Simulation summary

With DFT-HSE06, we obtain for Si<sub>3</sub>C<sub>2</sub> in I-4m2 (remark: doubtful: it includes the strain energy of another functional's geometry) a formation energy of 0.7 eV/atom.

Calculations on V<sub>2</sub>NbMoC<sub>3</sub> in R3m with DFT-PBEsol yield a density of states within about 0.2 eV of the Fermi level of 0.579 states/eV per atom.

Calculations on C<sub>7</sub>H<sub>5</sub>Br<sub>2</sub>NO<sub>2</sub> in P-1 (P = 3 GPa) with PBEsol+D3 (remark: doubtful) yield a mean electron effective mass of 5.64 m_e.

Calculations on W<sub>2</sub>Mo<sub>3</sub>HfN<sub>6</sub> in P3m1 with DFT-PBEsol yield a volume of 10 Å³/atom.